First-principles data

formula	method	remark	squared Drude plasma energy (along a) [eV²]	squared Drude plasma energy (along c) [eV²]
tetragonal SnP	DFT (r2SCAN)	not checked against measurements	78.0	8.30